Within GW (G0W0 from r2SCAN), Ti2Pt2GeSi (R3m) (-1.5% uniaxial strain along [0001]) is found to have a computed band gap E<sub>g</sub> of 1.27 eV.

Within DFT-HSE06, Sn2Se3S (C2) is found to have a computed band gap E<sub>g</sub> of 2.34 eV.

Within HISS+SOC, NiIr<sub>2</sub> (Immm, #71) is found to have a computed band gap E<sub>g</sub> of 0.00 eV.

As measured, unstrained BN (hexagonal, P63/mmc) has a band gap of 6.4 eV (approximate). Within B3PW91, hexagonal BN (+3.6% uniaxial strain along [1-100]) is found to have a computed band gap E<sub>g</sub> of 5.62 eV.

Within BEEF-vdW, Cr<sub>2</sub>TiSiC<sub>4</sub> (P3m1, #156) is found to have a computed band gap E<sub>g</sub> of 0.00 eV.

Within DFT-r2SCAN, Na<sub>2</sub>KPO<sub>3</sub>S (Cm, #8) (-1.5% biaxial strain in the (001) plane, other dimensions held) is found to have a computed band gap E<sub>g</sub> of 4.83 eV.

fluorite-type Sn<sub>2</sub>Pt (Fm-3m, #225) (-1.2% biaxial strain in the (110) plane) was studied in DFT-HSE06, where its computed band gap E<sub>g</sub> equals 0.00 eV.

Within rVV10, ZnBeI<sub>3</sub>Br (P1, #1) is found to have a computed band gap E<sub>g</sub> of 2.88 eV.